First-principles data

[r2SCAN] BaCuGe (P2_13, cubic): real part of the dielectric function at 633 nm = 7.3, imaginary part of the dielectric function at 633 nm = 16
[r2SCAN] Zr2Ti3Ni2 (C2/m): 400–700 nm absorption cross section per volume of a sphere in water in the small-particle limit = 12 μm²/μm³, 700–1350 nm absorption cross section per volume of a sphere in water in the small-particle limit = 4.2 μm²/μm³
[r2SCAN+U] MnSc2TiO6 (P2_1/c, monoclinic): per-atom electron population of the occupied Mn(3d) states = 5.2, centroid of the occupied Mn 3d PDOS (E_VBM = 0) = -2.83 eV, per-atom electron population of the occupied Sc(3d) states = 1.2, centroid of the occupied Sc 3d PDOS (E_VBM = 0) = -4.34 eV, per-atom electron population of the occupied Ti(3d) states = 1.9, centroid of the occupied Ti 3d PDOS (E_VBM = 0) = -4.81 eV
[r2SCAN] Bi3ReO8 (I213): per-atom electron population of the occupied O(2p) states = 4.9, centroid of the occupied O 2p PDOS (E_VBM = 0) = -2.80 eV